Calculated properties

crystal	symmetry	system	method	remark	result
Re on Ti's site in amorphous Ti47N33O20	-	mean over sites	r²SCAN	a learned potential made the glass	Bader charge of Re 1.02 e; Bader volume of Re 14.2 Å³; magnetic moment of Re 0 μB; distance from Re to its nearest atom 2.03 Å
VN	P-6m2	Re migration by the interstitial mechanism	r²SCAN	-	Bader charge of Re (in the lowest state) 1.33 e; magnetic moment of Re (in the lowest state) 0 μB; relaxation volume (in the lowest state) 21.8 Å³; shortest Re-N distance (in the lowest state) 2.04 Å
one Re atom on free-standing monolayer 1H-WSe2 with one Se vacancy in the upper face	-	where it lands from below	r2SCAN+rVV10	-	Bader charge of Re 0.52 e; Hirshfeld moment of Re 0.13 μB; net spin moment 1 μB; shortest Re-W distance 2.20 Å; shortest Re-Se distance 2.36 Å
ruthenium monosilicide	Pm-3m	vacancy-mediated Re diffusion, replacing ruthenium, with a ruthenium-site vacancy as its partner	r²SCAN	-	Bader charge of Re (in the lowest state) -0.79 e; magnetic moment of Re (in the lowest state) 0 μB; relaxation volume (in the lowest state) -4.8 Å³; shortest Re-Si distance (in the lowest state) 2.51 Å; shortest Re-Ru distance (in the lowest state) 2.95 Å